Calculated properties

We ran r2SCAN+rVV10 on polar orthorhombic (Pca21) HfO₂ with Ce on 12.5% of the cation sites (zero pressure, one Hf₂₈Ce₄O₆₄ SQS) (remark: not checked against measurements) and found that its ⟨ε∞⟩ is 5.03. When scandium-doped tetragonal Hf₀.₅Zr₀.₅O₂ (space group P42/nmc) with Sc on 6.25% of its cation sites and compensating vacancies on 1.56% of its O sites (epitaxial constraint: polar phase (111), biaxial strain -2%, orientation of lowest energy for this phase, 1 SQS, Hf₁₅Zr₁₅Sc₂O₆₃) is calculated with DFT (PBEsol) (remark: not checked against measurements; the tetragonal cell is distorted, and is tetragonal only on average), the ⟨ε∞⟩ is 5.24.